DFT results

| crystal | system | theory | remark | binding energy (positive if bound) relative to 2 separate atoms of interstitial H 7.0 Å into the 4H-SiC (Fermi level at the VBM of 4H-SiC) [eV] |
|---|---|---|---|---|
| a Si vacancy with added 2 H near the interface of SiO2 on the polar faces of 4H-SiC | 0.7 Å into the 4H-SiC from interface 1, the Si face, (0001), of 4H-SiC against SiO2 | r2SCAN | one site in one model; the defect moves or rebonds away from this site; includes a wider rearrangement of the stack; a broken-symmetry spin state; not checked against measurements | 2.35 |